{"compound": "A15 Nb3Au", "method": "HSE12", "DOS within ~0.4 eV of EF [states/eV per atom]": 0.978}
{"compound": "In7GaP4As4", "space_group": "Pmm2, no. 25", "system": "neutral interstitial phosphorus, 32-atom supercell", "method": "r²SCAN+D4", "net μ_spin per cell [μB]": 1, "largest single-site spin moment (m_max) [μB]": 0.181}
{"compound": "SrYPt2P2", "space_group": "P-3m1, no. 164", "system": "neutral boron interstitial defect, 24-atom supercell, referenced to the pure elements", "method": "GGA-PBEsol", "formation enthalpy [eV]": 1.67}
{"compound": "GeSb4S7", "space_group": "P21/m", "system": "Cl substituting for S (site 6 of 7), 1 in 28", "method": "optB88-vdW", "remark": "doubtful: it includes the strain energy of another functional's geometry", "substitution energy E_sub [eV]": -0.06}
{"compound": "YSc2S3", "space_group": "P-3m1", "system": "(11-20) surface, 7.4 Å film", "method": "HSE12s", "work function φ [eV]": 2.88}
{"compound": "ScGa11Ge6O30", "space_group": "P1, no. 1", "method": "GGA-PBEsol", "remark": "doubtful: the cell isn't fully relaxed", "longitudinal sound velocity vl (polycrystalline) [km s⁻¹]": 6.758, "polycrystalline shear wave velocity [km s⁻¹]": 3.392, "Debye temperature from elastic wave velocities [K]": 506.0}
{"compound": "AgFeRh4Al2", "space_group": "P4/mmm, no. 123", "method": "MS1", "magnetization M [Bohr magnetons per atom]": 0.58}
{"compound": "TaPd(110) surface", "space_group": "P4/mmm, no. 123", "system": "9.8 Å thick film", "method": "r²SCAN", "work function φ [eV]": 4.27}
{"compound": "SnSSe", "space_group": "C2/m, no. 12", "system": "2D sheet, 1L nanosheet", "method": "r²SCAN+D3(BJ)", "cleavage energy [J m-2]": 0.29}
{"compound": "Mg3Y3PtPd2", "space_group": "P31m, no. 157", "system": "substitutional zinc on the magnesium site, on 1 of 9 sublattice sites", "method": "GGA-PBEsol", "DOS within ~0.4 eV of EF [states/eV per atom]": 0.710}
{"compound": "Ti3Mo2Pt", "space_group": "Cmmm", "system": "(010) surface, 19.9 Å film", "method": "HSE", "work function φ [eV]": 4.26}
{"compound": "ZrWMoN2", "space_group": "Cc, no. 9", "method": "PBEsol+DMFT", "maximum dynamically screened moment of a d shell in the paramagnetic state [μB]": 0.092, "maximum short-time (τ = 0) d-shell moment [μB]": 1.718}